First-principles data

Formula  Case  Method  Remark  Smallest-magnitude principal value of the ³¹P hyperfine tensor [MHz]  ³¹P A-tensor principal component of second-largest magnitude [MHz]  ³¹P A-tensor principal component of greatest magnitude [MHz]
gallium phosphide  O-on-P substitution, charge 0, spin 1/2, about C3v symmetry, nucleus: P with 4 Ga at 2.36 Å, 5.95 Å from the atom with the most spin, mean of 3 alike  HSE06  the isotropic part lacks core polarization  46.4  47.3  61.8